DFT results

* amorphous InGaZnO4 (cooled at 3 K/ps), Zn atom (bonded to 4 O at 1.91 to 2.13 Å), defect-free, quenched sample 8: r2SCAN with semicore states (remark: such values missed their lab check; a learned potential made the glass) electric quadrupole interaction constant C_Q(⁶⁷Zn) -26.8 MHz